N$_5$Sc$_3$Y$_2$ [#12], uniaxially strained by -1.5% along [100]
functional: GGA-PBEsol
elastic strain energy: 3.134 meV/atom
axial stress under uniaxial loading (tensile positive): -5.096 GPa

HfO$_6$RuSr$_2$ [#87], (100) in-plane biaxial strain of +2%, no out-of-plane cell relaxation
functional: MACE-MPA-0 (machine-learned potential)
elastic strain energy: 11.86 meV/atom
average in-plane normal stress (+ tensile, − compressive): 6.888 GPa

CdCeCuO$_4$ [#107], uniaxially strained by +1.5% along [110]
functional: SevenNet-0 (machine-learned potential)
elastic strain energy: 2.109 meV/atom
axial stress under uniaxial loading (tensile positive): 3.519 GPa

Ge$_2$NiPt [#26], +3.6% isotropic strain within the (001) plane
functional: GGA-PBEsol
remark: doubtful
elastic strain energy: 17.98 meV/atom